Calculated properties

## Cs2TaSBr5 (I4mm)
PBEsol results
volume per atom: 33.3 Å^3/atom

## NiO (Fm-3m), +0.8% biaxial strain in the (001) plane
HSEsol results
remark: not the ground state
largest local spin magnetic moment μ_spin: 1.732 Bohr magnetons
experiment: unstrained NiO (rock salt, Fm-3m): ordered moment = 2 μB (for Ni)

## TiAgPtAl (I-4m2)
HSE06 results
formation enthalpy: -0.66 eV atom⁻¹

## Nb5CN4 (R-3m), at 1.5 GPa
PET-OMat-S (machine-learned potential) results
volume per atom: 11.1 Å^3/atom

## Ti2Ta3Si4 (P2_1/c, monoclinic)
PET-OMat-S (machine-learned potential) results
G_H: 94.79 GPa
Young's modulus (Voigt–Reuss–Hill average): 240.1 GPa
VRH Poisson's ratio: 0.266
polycrystalline P-wave velocity: 5.832 km/s
polycrystalline transverse sound velocity: 3.291 km/s
Debye temperature (elastic): 434.1 K

## Ag2CdSiS3Te (Cm), +0.8% biaxial strain in the (001) plane
PBEsol results
directional harmonic mean hole mass ⟨1/m_h*⟩⁻¹: 0.698 mₑ
strain energy: 0.438 meV per atom
mean biaxial stress (tension positive): 0.409 GPa

## AlGaN2 (P3m1, trigonal), -1.2% strain applied along the [0001] axis
MACE-MPA-0+D3(BJ) (machine-learned potential) results
volume per atom: 10.9 Å^3/atom

## AgPAsN (C2, monoclinic), C2 ordering, 36% unlike pairs
rMS-RPBEl results
remark: doubtful: it includes the strain energy of another functional's geometry
E − E(I212121 ordering): 46.51 meV per atom

## Ta2Ag9Ni (P4/mmm, tetragonal)
PBEsol+SOC results
remark: doubtful: a missing or small moment may come from starting with too little spin, or none
magnetic moment per atom: 0.00 μB/atom

## MoCo3Si2 (P4/mmm)
LDA results
magnetic moment per atom: 0.00 μB/atom

## MgAg2SiTe4 (I-42m)
PBEsol results
lowest optical-branch frequency at the BZ center (negative for an imaginary mode): 30.01 cm-1

## LiLuNiSn (F-43m, cubic)
PBEsol results
lattice parameter along the a axis: 6.379 Å
density: 9.196 g/cm^3
average nearest-neighbor distance ⟨d_NN⟩: 2.762 Å

## In2GeSTe2 (P3m1, trigonal)
r2SCAN results
volume per atom: 27.4 Å^3/atom

## chalcopyrite BeCN2
HSE06 results
density: 3.377 g/cm^3
average nearest-neighbor distance ⟨d_NN⟩: 1.533 Å
lattice parameter along the a axis: 3.734 Å
lattice parameter c: 6.918 Å
mean bond length between the C site and its 4 nearest neighbours: 1.482 Å

## W2TiMoTe8 (P3m1, trigonal)
LAK results
DOS near E_F (about ±0.4 eV): 0.225 states/eV per atom

## YAgAl (P6_3/mmc, hexagonal)
r2SCAN results
remark: doubtful: the average over energy may be far from the value at the Fermi level itself, and can even change the other way
DOS near E_F (about ±0.2 eV): 0.543 states/eV per atom

## GaAl2Bi3 (P3m1, trigonal)
PBEsol results
second-order elastic constant C44: 16.57 GPa
VRH Poisson's ratio: 0.285
polycrystalline P-wave velocity: 3.335 km/s
polycrystalline transverse sound velocity: 1.828 km/s
Debye temperature (elastic): 191.4 K

## LiAcFeH6 (P3m1, trigonal)
PBEsol results
density: 5.700 g/cm^3
average nearest-neighbor distance ⟨d_NN⟩: 1.720 Å
lattice parameter along the a axis: 4.701 Å
lattice parameter c: 4.503 Å
mean bond length between the Li site and its 9 nearest neighbours: 2.244 Å

## SnSiO4 (F-43m, cubic)
DSH results
computed electronic band gap: 8.49 eV

## Ti5Nb4Al (P4/mmm)
PET-OMAD-S (machine-learned potential) results
remark: without LO-TO splitting
highest phonon wavenumber at q = 0 (without LO–TO splitting): 288 cm-1

## R-Nb2O5, +2.4% strain applied along the [001] axis
vdW-DF3-opt1 results
computed electronic band gap: 2.36 eV
experiment: unstrained Nb2O5 (phase not stated): band gap = 3.48 eV

## AsCl3 (R-3), at 8 GPa
PET-MAD-S 1.6+D3(BJ) (machine-learned potential) results
remark: without LO-TO splitting
highest phonon wavenumber at q = 0 (without LO–TO splitting): 383 cm-1

## Sn2TiSe6 (P-31m, trigonal)
r2SCAN+rVV10 results
volume per atom: 25.3 Å^3/atom

## Al4BP5 (I-4m2, tetragonal)
mTASK results
electron effective mass m*: 0.39 mₑ

## BaAuSeF (P4/nmm, tetragonal)
HSE06 results
computed smallest valence-to-conduction band gap at the same k-point: 1.446 eV
directional harmonic mean hole mass ⟨1/m_h*⟩⁻¹: 0.600 mₑ

## Mg2HfZrN4 (P2/m)
PBEsol results
remark: doubtful
electron effective mass m*: 0.33 mₑ

## NbV5C4 (P4/m, tetragonal)
v2-sregTM results
DOS near E_F (about ±0.2 eV): 0.521 states/eV per atom

## C8H12N4 (P-1, triclinic), external pressure of 0.5 GPa
vdW-DF-cx results
computed electronic band gap: 2.91 eV

## monoclinic benzene (C6H6) (P21/c), at 1 GPa
PET-OMAD-S+D3(BJ) (machine-learned potential) results
remark: without LO-TO splitting
highest phonon wavenumber at q = 0 (without LO–TO splitting): 3100 cm-1

## Rh2O3(II)-type Ga2O3
r2SCAN results
remark: doubtful
directional harmonic mean hole mass ⟨1/m_h*⟩⁻¹: 1.994 mₑ

## BaSrCo4P8 (P4/mmm, tetragonal), +3% biaxial (001) strain at constant perpendicular cell length
TM results
DOS near E_F (about ±0.4 eV): 0.578 states/eV per atom

## Ni3GaC (Pm-3m, cubic)
SOGGA results
formation enthalpy: -0.15 eV atom⁻¹